DFT results

Task: estimate the r²SCAN result for intermetallic BaSrMg<sub>4</sub> (F-43m).
Answer: incompressibility 25 GPa

Task: estimate the r²SCAN result for Sr2CaZn3 (P4/mmm).
Answer: incompressibility 30 GPa

Task: estimate the r²SCAN result for Ta3Ru4Zn (P4/mmm).
Answer: L* (CIELAB colour) 78, a* 1, yellowness (b*) -3 and C* (CIELAB color) 3

Task: estimate the r²SCAN+rVV10 result for barium tin arsenide (Ba<sub>5</sub>Sn<sub>2</sub>As<sub>6</sub>) (Pbam).
Answer: energy above hull (E<sub>hull</sub>) 0.0 meV atom⁻¹, cohesion energy 3.92 eV per atom, theoretical density 5.39 g cm⁻³ and SOC-corrected formation energy -1.120 eV per atom

Q: What does r²SCAN give for Zr<sub>6</sub>BP<sub>2</sub> (P-62m)?
A: The Zr 4d partial density of states at the Fermi level per eV per Zr atom is 0.29, the B 2p partial density of states at the Fermi level per eV per B atom is 0.037 and the P 3p partial density of states at the Fermi level per eV per P atom is 0.030.

Q: What does HSE06 give for sodium magnesium vanadium oxide (NaMg<sub>4</sub>V<sub>3</sub>O<sub>12</sub>) (I-42d)?
A: The calculated band gap is 5.0 eV.

Task: estimate the r²SCAN+rVV10 result for La<sub>4</sub>Bi<sub>2</sub>SbTe (P2/m) (remark: metallic, and in good metals electrons carry most of the heat).
Answer: B/G ratio 1.78, longitudinal speed of sound 3.70 km s⁻¹, transverse speed of sound 2.10 km s⁻¹, Debye velocity 2.33 km s⁻¹, Debye characteristic temperature 212 K and κ<sub>ph</sub>,min 0.41 W/m·K

Q: What does r²SCAN give for Ca8IrSn2 (C2/m)?
A: The ⟨q<sub>Bader</sub>⟩(Ca) is 1.21 e, the ⟨q<sub>Bader</sub>⟩(Ir) is -4.18 e and the ⟨q<sub>Bader</sub>⟩(Sn) is -2.73 e.

Q: What does r²SCAN give for LiCeOS (P4/nmm)?
A: The m<sub>h</sub>* along c is 34 m0.

Experimentally, Ti3Bi (phase not stated) has a band gap of 0 eV (a metal, no gap).
Q: What does r²SCAN give for Ti3Bi (Pm-3n)?
A: The calculated band gap is 0.0 eV.

Q: What does r²SCAN+U shifted to the HSE06 gap give for manganese titanium vanadium oxide (MnTiV<sub>4</sub>O<sub>12</sub>) (C2)?
A: The n(589 nm) at 32° from c is 2.25, the n(589 nm) at 14° from the a axis is 2.33 and the b-axis refractive index at 589 nm is 2.34.

Q: What does r²SCAN give for intermetallic HfVRhAl (F-43m)?
A: The m*<sub>DOS</sub> (electrons) is 1.4 m0, the CB effective density of states at 300 K is 4e+19 per cm³, the separation between the lowest conduction band and the next one of the same spin is 0.22 eV, the energy separation to the opposite-spin conduction band minimum is 0.24 eV, the hole effective mass is 0.43 m0 and the hole DOS effective mass is 0.56 m0.